DFT results

At the r2SCAN+D3(BJ) level, Pt3NbS3Se5 (space group P3m1, No. 156) (uniaxial strain ε = +0.75% along [0001]) shows a volume per atom of 21 A^3/atom.
At the HSE06 level, K2ZrCl4Br2 (space group I4/m) shows a computed lowest direct band-gap energy E_dir of 4.609 eV, a shear modulus (VRH average) of 4.60 GPa, a Hill-averaged Young's modulus of 11.66 GPa, a second-order elastic constant C11 of 12.93 GPa, a second-order elastic constant C12 of 3.45 GPa and a second-order elastic constant C13 of 6.88 GPa.
At the r2SCAN+rVV10 level, La2Pd2O7 (space group Fd-3m) shows a harmonic mean of the directional hole effective masses of 1.733 m_0.
According to LAK, YPd2Pb2 (space group I4/mmm) (remark: doubtful: it relaxed to a cell whose proportions differ from the given one's by over 8%) has a near-Fermi-level density of states (DOS, window half-width ≈ 0.2 eV) of 0.661 states/eV per atom.
At the r2SCAN level, Pd6CoFe5 (space group Immm, No. 71) shows a net magnetic moment μ of 1.7 μB per atom.
According to HSE06, khatyrkite (CuAl2) (uniaxial strain ∥ [100]: -2.25%, transverse dimensions constant) (remark: doubtful: the k-mesh, or the interpolation on it, may be too coarse) has a near-Fermi-level density of states (DOS, window half-width ≈ 0.2 eV) of 0.289 states/eV per atom.
At the HSE06+D3 level, ordered Al0.5Ga0.5Te (space group Cm, No. 8) (under biaxial strain of -1.5% in the (001) plane) shows a volume per atom of 31 A^3/atom.
According to r2SCAN, Co2Al2Ge (space group P-3m1) has a computed electronic band gap of 0.0 eV.
According to HISS, LaMoO4 (space group I41/amd) has a largest single-site spin moment (m_max) of 0.456 μ_B.
According to r2SCAN, In4La3Ge2 (space group C2/m, No. 12) (under biaxial strain of +3% in the (001) plane, other dimensions fixed) has a near-Fermi-level density of states (DOS, window half-width ≈ 0.2 eV) of 0.387 states/eV per atom, a strain-induced change in total energy of 22.85 meV atom⁻¹ and a direction-averaged in-plane stress σ_ip (positive for tension) of 3.981 GPa.
According to LDA, YSnGe (space group P63/mmc) (remark: doubtful: it includes the strain energy of another functional's geometry) has a formation enthalpy of -0.4 eV per atom.
According to HSE06, AlGaIn2N4 (space group Amm2, No. 38) (uniaxial strain ∥ [100]: +1%, transverse dimensions constant) has a computed electronic band gap of 1.8 eV.